Calculated properties

According to PBEsol ΔSCF on r2SCAN geometries, the B-N pair (B_{Si}–N_{C}) in 4H-carborundum (4H polytype, charge 0, on the Si site with 4 C at 1.89 to 1.90 Å and the C site with 4 Si at 1.88 to 1.90 Å, atom: N with 3 Si at 1.80 Å, part of the defect) (remark: such values missed their lab check) has a core-level N 1s binding-energy shift (relative to N on C's site at charge +1) of -1.56 eV.

According to r2SCAN+rVV10 on rescaled rev-vdW-DF2 geometries, a single titanium solute atom on a substitutional site 3.7 Å below the (110) surface of copper (remark: the same calculation in rev-vdW-DF2 missed its lab check on pure metals) has a substitution energy (Ti taken from solid Ti, Cu returned to solid Cu) of 0.33 eV.

At the r2SCAN + Boltzmann transport level, S/NiSi2(111), Si-terminated, CaF2-type substrate, one adsorbed S atom per cell (terminated with the top layer 0.78 Å above the next ((Ni)) layer, surface cell area 151 Å²) (remark: this method missed its lab check on pure metals) shows a diffuseness 1 - p of electron scattering (share of drift momentum lost, 0 if specular) of 0.518, an added resistivity times thickness per surface of a thick film of 15.71 μΩ cm nm, a diffuse-scattering cross-section per defect of 3.5 Å² and a rise in resistivity times thickness over the clean surface's, scaled to one defect per nm² of 1.05 μΩ cm nm.

According to RPBE//r2SCAN+rVV10, the (010) surface of β-Ga2O3, hydroxylated with 5.8 terminal and 5.8 bridging OH groups per nm², following replacement of 5.8 of these groups per nm² with chlorine atoms (1.37 nm² slab cell) has a shift of the vacuum level from the unmodified surface (against the potential deep in the slab) of 1.34 eV.

At the HISS level, interstitial Ir in α-Al2O3 in R-3c (net spin 0 μB at charge -1 and 1 μB at charge -2) (remark: the same atoms are lower as another defect; one vibration describes it poorly; from an extrapolated curve; such values missed their lab check) shows a Huang Rhys factor (charge -2, from the geometry of charge -1) of 88.

According to PBE0-D3(BJ) on r2SCAN+rVV10 geometries, the reaction Si-N + NH3 → Si-NH2 + H-N of one molecule with one Si-N bond in silicon-rich amorphous SiN:H containing 13 at.% hydrogen (modeled as Si52N56H16) (Si bonded to 3 N and 1 Si is attacked and N bonded to 3 Si leaves, its back bonds at 103° and 113° to the one 1.78 Å bond chosen for a low TS) (remark: the glass is a bond-switching model) has a calculated gap of the cell at Γ (before the molecule comes) of 3.99 eV, a calculated gap of the cell at Γ (with the molecule beside it, before it reacts) of 3.95 eV, a calculated gap of the cell at Γ (at the transition state) of 3.95 eV and a calculated gap of the cell at Γ (in the product) of 3.95 eV.

At the ωB97M-V//ωB97X-D3(BJ) level, the gas-phase reaction Si(OCH3)3(CH2CH2CH3) + SiH(OSiH3)3 → Si(OCH3)2(CH2CH2CH3)(Si(OSiH3)3) + CH3OH (second reactant: a molecular model of a hydride; surface modeled: silica) shows a Eckart tunneling factor at the highest transition state (100 °C) of 1.3, a Eckart tunneling factor at the highest transition state (200 °C) of 1.2, a Eckart tunneling factor at the highest transition state (300 °C) of 1.1 and a Eckart tunneling factor at the highest transition state (400 °C) of 1.1.

According to r2SCAN+rVV10//rev-vdW-DF2, the elementary step CH2* + O* → CH* + OH* on Rh(211) (remark: not checked against measurements; the slab's lower magnetic state isn't used) has a reaction energy (each species adsorbed separately) of -0.84 eV.

According to r2SCAN meta-GGA, an O atom (bonded to 2 Ga and 1 Zn at 1.83 to 1.94 Å) in amorphous In-Ga-Zn oxide (In:Ga:Zn = 2:2:1) (defect-free, quenched sample 8) (remark: such values missed their lab check; a learned potential made the glass) has a quadrupole coupling C_Q of ¹⁷O of 5.84 MHz and a field-gradient asymmetry η of 0.39.

At the LAK on r2SCAN geometries level, a Ga atom (neighbours O at 1.82, 1.85, 1.86 and 1.92 Å; nearest metal Zn at 2.86 Å; 4.12 Å from the defect) at an O vacancy (charge +1; the missing O was bonded to 2 In and 1 Ga; nearest metals In at 1.7 Å, Ga at 1.9 Å, In at 2.3 Å, Ga at 3.7 Å and Ga at 3.7 Å) in glassy InGaZnO4 (remark: a learned potential made the glass; this form is never the stable one in HSE06) shows a net s spin on the atom (in its PAW sphere) of 0.003 electrons, a net p spin on the atom (in its PAW sphere) of 0.004 electrons and a net d spin on the atom (in its PAW sphere) of 0.001 electrons.

At the DD-r2SCAN level, Rh on C's site in C in Fd-3m (in its lowest form at each charge) shows a lowest principal value of the elastic dipole (positive if it expands the crystal) (charge 0) of 31.3 eV, a middle principal value of the elastic dipole (positive if it expands the crystal) (charge 0) of 31.3 eV and a highest principal value of the elastic dipole (positive if it expands the crystal) (charge 0) of 44.2 eV.

According to transition-state theory on CCSD(T)//PBE0-D3(BJ), the gas-phase reaction BH3 + HF → BH2F + H2 (remark: not checked against measurements; the barrier from the reactants' complex may be much higher) has a log10 of the rate per molecule in s⁻¹ under 100 Pa of the co-reactant (200 °C) of -1.6, a log10 of the rate per molecule in s⁻¹ under 100 Pa of the co-reactant (300 °C) of -0.7 and a log10 of the rate per molecule in s⁻¹ under 100 Pa of the co-reactant (400 °C) of -0.1.